{"formula": "a-Si–O (33.3 at.% Si and 66.7 at.% O)", "case": "iron substituting for silicon (Fe_Si)", "xc": "HSE06", "remark": "this method missed its lab check; a learned potential made the glass; HSE06 spreads holes too much in silica", "trap level σ over sites (vertical transition +1 → 0, energies from Ev) [eV]": 0.16, "trap level σ over sites (vertical transition 0 → -1, energies from Ev) [eV]": 0.29, "trap level σ over sites (vertical transition -1 → 0, energies from Ev) [eV]": 0.12, "trap level σ over sites (vertical transition -2 → -1, energies from Ev) [eV]": 0.34}
{"formula": "a-Ti–O (33.3 at.% Ti and 66.7 at.% O)", "case": "rhenium substituting for titanium (Re_Ti)", "xc": "HSE06", "remark": "this method missed its lab check; a learned potential made the glass", "trap level σ over sites (vertical transition +3 → +2, energies from Ev) [eV]": 0.23, "trap level σ over sites (vertical transition +2 → +3, energies from Ev) [eV]": 0.15, "trap level σ over sites (vertical transition +2 → +1, energies from Ev) [eV]": 0.13, "trap level σ over sites (vertical transition +1 → +2, energies from Ev) [eV]": 0.28, "trap level σ over sites (vertical transition 0 → +1, energies from Ev) [eV]": 0.16}
{"formula": "a-SiN (atomic ratio Si:N = 42.9:57.1)", "case": "carbon substituting for silicon (C_Si)", "xc": "HSE06", "remark": "this method missed its lab check in oxides; a learned potential made the glass; only 2 of 6 sites gave a value", "trap level σ over sites (vertical transition 0 → -1, energies from Ev) [eV]": 0.66, "trap level σ over sites (vertical transition -1 → -2, energies from Ev) [eV]": 0.01}
{"formula": "amorphous Al2O3", "case": "Ti on Al's site", "xc": "HSE06", "remark": "this method missed its lab check; a learned potential made the glass", "trap level σ over sites (vertical transition +1 → 0, energies from Ev) [eV]": 0.46, "trap level σ over sites (vertical transition 0 → +1, energies from Ev) [eV]": 0.26, "trap level σ over sites (vertical transition -1 → 0, energies from Ev) [eV]": 0.68}